Calculated properties

| formula | symmetry | case | theory | change in volume [%] |
|---|---|---|---|---|
| Ge1 N2 Sc3 | P6₃/mmc | pressure: 6 GPa | r²SCAN | -3.648 |
| Ga2 In1 Se2 Te1 | P3m1 | pressure: 2 GPa | HSE06+D3 | -7.561 |